DFT results

At the r2SCAN meta-GGA level, LiAgIn2S4 (I-4) shows a mass per unit volume of 4.134 g/cc, a mean nearest-neighbor separation of 2.470 Å, a lattice parameter a of 5.807 Å, a unit cell dimension c of 11.26 Å and an avg. NN distance at the In site (4 neighbors) of 2.477 Å.
According to r2SCAN+SOC, CuIn3Sr2 (Cm) has a density of states within about 0.2 eV of the Fermi energy of 0.520 states/eV per atom.